When a shorted metal-ferroelectric-metal structure of Pca2_1 Hf0.5Zr0.5O2(001) with Mo(110) as top and bottom electrodes (8 cation planes thick, ordered alloy, bcc Mo strained to fit the film, abrupt single-domain model, polarization counted from cubic fluorite, polarized from bottom to top, with one O vacancy between cation planes 3 and 4 from the bottom, on a site that is fourfold in the bulk, one per 79 Å², neutral cell, planes counted from the interface that the polarization points away from) is calculated with r2SCAN+rVV10 (remark: not checked against measurements), the out-of-plane polar cation-anion offset in cation plane 2 is 0.27 Å, the out-of-plane polar cation-anion offset in cation plane 3 is 0.28 Å, the out-of-plane polar cation-anion offset in cation plane 4 is 0.29 Å, the out-of-plane polar cation-anion offset in cation plane 5 is 0.29 Å, the out-of-plane polar cation-anion offset in cation plane 6 is 0.29 Å and the out-of-plane polar cation-anion offset in cation plane 7 is 0.29 Å. We ran r2SCAN+rVV10 on the HfN/o-Hf0.5Zr0.5O2/HfN stack in short circuit ((001)-oriented Pca2_1 film, Hf-terminated (111) electrodes) (8 cation planes thick, ordered alloy, rock-salt HfN strained to fit the film, abrupt single-domain model, polarization counted from cubic fluorite, planes counted from the interface that the polarization points away from) (remark: not checked against measurements; the electrode is strained by up to 5.3%; the film became distorted at an interface) and found that its out-of-plane polar cation-anion offset in cation plane 2 is 0.25 Å, its out-of-plane polar cation-anion offset in cation plane 3 is 0.26 Å, its out-of-plane polar cation-anion offset in cation plane 4 is 0.26 Å, its out-of-plane polar cation-anion offset in cation plane 5 is 0.26 Å, its out-of-plane polar cation-anion offset in cation plane 6 is 0.26 Å and its out-of-plane polar cation-anion offset in cation plane 7 is 0.18 Å. We ran r2SCAN+rVV10 on the TiN/o-Hf0.5Zr0.5O2/TiN stack in short circuit ((001)-oriented Pca2_1 film, Ti-terminated (111) electrodes) (8 cation planes thick, ordered alloy, rock-salt TiN strained to fit the film, abrupt single-domain model, polarization counted from cubic fluorite, polarized from bottom to top, with one O vacancy in the outermost layer at the top interface, one per 79 Å², neutral cell, planes counted from the interface that the polarization points away from) (remark: not checked against measurements; the film became distorted at an interface) and found that its out-of-plane polar cation-anion offset in cation plane 2 is 0.25 Å, its out-of-plane polar cation-anion offset in cation plane 3 is 0.26 Å, its out-of-plane polar cation-anion offset in cation plane 4 is 0.27 Å, its out-of-plane polar cation-anion offset in cation plane 5 is 0.26 Å, its out-of-plane polar cation-anion offset in cation plane 6 is 0.26 Å and its out-of-plane polar cation-anion offset in cation plane 7 is 0.17 Å. When a RuAl(110)/Pca2_1-Hf0.5Zr0.5O2(001)/RuAl(110) heterostructure under short-circuit boundary conditions (4 cation planes thick, ordered alloy, CsCl-type RuAl strained to fit the film, abrupt single-domain model, polarization counted from cubic fluorite, planes counted from the interface that the polarization points away from) is calculated with r2SCAN+rVV10 (remark: not checked against measurements), the out-of-plane polar cation-anion offset in cation plane 2 is 0.28 Å and the out-of-plane polar cation-anion offset in cation plane 3 is 0.30 Å. When the IrO2/o-Hf0.5Zr0.5O2/IrO2 stack in short circuit ((001)-oriented Pca2_1 film, O-terminated (100) electrodes) (8 cation planes thick, ordered alloy, rutile IrO2 strained to fit the film, abrupt single-domain model, polarization counted from cubic fluorite, polarized from bottom to top, with one O moved from the film's outermost layer into the electrode at the top interface, one per 79 Å², neutral cell, planes counted from the interface that the polarization points away from) is calculated with r2SCAN+rVV10 (remark: not checked against measurements; an electrode reconstructed; the film became distorted at an interface), the out-of-plane polar cation-anion offset in cation plane 2 is 0.09 Å, the out-of-plane polar cation-anion offset in cation plane 3 is 0.18 Å, the out-of-plane polar cation-anion offset in cation plane 4 is 0.18 Å, the out-of-plane polar cation-anion offset in cation plane 5 is 0.19 Å, the out-of-plane polar cation-anion offset in cation plane 6 is 0.18 Å and the out-of-plane polar cation-anion offset in cation plane 7 is 0.18 Å. When a RhAl(110)/Pca2_1-Hf0.5Zr0.5O2(001)/RhAl(110) heterostructure under short-circuit boundary conditions (8 cation planes thick, ordered alloy, CsCl-type RhAl strained to fit the film, abrupt single-domain model, polarization counted from cubic fluorite, polarized from bottom to top, with one O vacancy in the outermost layer at the bottom interface, one per 79 Å², neutral cell, planes counted from the interface that the polarization points away from) is calculated with r2SCAN+rVV10 (remark: not checked against measurements), the out-of-plane polar cation-anion offset in cation plane 2 is 0.31 Å, the out-of-plane polar cation-anion offset in cation plane 3 is 0.32 Å, the out-of-plane polar cation-anion offset in cation plane 4 is 0.33 Å, the out-of-plane polar cation-anion offset in cation plane 5 is 0.33 Å, the out-of-plane polar cation-anion offset in cation plane 6 is 0.34 Å and the out-of-plane polar cation-anion offset in cation plane 7 is 0.35 Å. When a shorted metal-ferroelectric-metal structure of Pca2_1 HfO2(001) with W(110) as top and bottom electrodes (4 cation planes thick, bcc W strained to fit the film, abrupt single-domain model, polarization counted from cubic fluorite, planes counted from the interface that the polarization points away from) is calculated with r2SCAN+rVV10 (remark: not checked against measurements), the out-of-plane polar cation-anion offset in cation plane 2 is 0.31 Å and the out-of-plane polar cation-anion offset in cation plane 3 is 0.32 Å. When a shorted metal-ferroelectric-metal structure of Pca2_1 HfO2(001) with Au(111) as top and bottom electrodes (8 cation planes thick, fcc Au strained to fit the film, abrupt single-domain model, polarization counted from cubic fluorite, planes counted from the interface that the polarization points away from) is calculated with r2SCAN+rVV10 (remark: not checked against measurements; an electrode reconstructed), the out-of-plane polar cation-anion offset in cation plane 2 is 0.37 Å, the out-of-plane polar cation-anion offset in cation plane 3 is 0.29 Å, the out-of-plane polar cation-anion offset in cation plane 4 is 0.30 Å, the out-of-plane polar cation-anion offset in cation plane 5 is 0.30 Å, the out-of-plane polar cation-anion offset in cation plane 6 is 0.31 Å and the out-of-plane polar cation-anion offset in cation plane 7 is 0.34 Å. When the WN/o-HfO2/WN stack in short circuit ((001)-oriented Pca2_1 film, N-terminated (0001) electrodes) (8-cation-layer film, WN (NiAs structure) strained to the film lattice, abrupt monodomain model, polarization referenced to the cubic fluorite phase and pointing from the first layer to the last) is calculated with r2SCAN+rVV10 (remark: not checked against measurements; the electrode is strained by up to 6.7%; an electrode reconstructed), the out-of-plane polar cation-anion offset in cation plane 2 is 0.43 Å, the out-of-plane polar cation-anion offset in cation plane 3 is 0.43 Å, the out-of-plane polar cation-anion offset in cation plane 4 is 0.44 Å, the out-of-plane polar cation-anion offset in cation plane 5 is 0.44 Å, the out-of-plane polar cation-anion offset in cation plane 6 is 0.45 Å and the out-of-plane polar cation-anion offset in cation plane 7 is 0.46 Å. We ran r2SCAN+rVV10 on a shorted capacitor of polar (Pca21) ZrO2 (001) between Zr-ended ZrN(111) electrodes (8 cation planes thick, rock-salt ZrN strained to fit the film, abrupt single-domain model, polarization counted from cubic fluorite, planes counted from the interface that the polarization points away from) (remark: not checked against measurements; the electrode is strained by up to 6.2%) and found that its out-of-plane polar cation-anion offset in cation plane 2 is 0.25 Å, its out-of-plane polar cation-anion offset in cation plane 3 is 0.26 Å, its out-of-plane polar cation-anion offset in cation plane 4 is 0.26 Å, its out-of-plane polar cation-anion offset in cation plane 5 is 0.26 Å, its out-of-plane polar cation-anion offset in cation plane 6 is 0.25 Å and its out-of-plane polar cation-anion offset in cation plane 7 is 0.20 Å. We ran r2SCAN+rVV10 on a shorted metal-ferroelectric-metal structure of Pca2_1 HfO2(001) with Mo(110) as top and bottom electrodes (4 cation planes thick, bcc Mo strained to fit the film, abrupt single-domain model, polarization counted from cubic fluorite, planes counted from the interface that the polarization points away from) (remark: not checked against measurements) and found that its out-of-plane polar cation-anion offset in cation plane 2 is 0.30 Å and its out-of-plane polar cation-anion offset in cation plane 3 is 0.32 Å. When a shorted metal-ferroelectric-metal structure of Pca2_1 Hf0.5Zr0.5O2(001) with Ir(110) as top and bottom electrodes (thickness: 8 cation planes, alloy: ordered, electrodes: fcc Ir strained to the film, model: abrupt single-domain, P reference: cubic fluorite, plane numbering: along P) is calculated with r2SCAN+rVV10 (remark: not checked against measurements), the out-of-plane polar cation-anion offset in cation plane 2 is 0.30 Å, the out-of-plane polar cation-anion offset in cation plane 3 is 0.31 Å, the out-of-plane polar cation-anion offset in cation plane 4 is 0.31 Å, the out-of-plane polar cation-anion offset in cation plane 5 is 0.31 Å, the out-of-plane polar cation-anion offset in cation plane 6 is 0.32 Å and the out-of-plane polar cation-anion offset in cation plane 7 is 0.33 Å.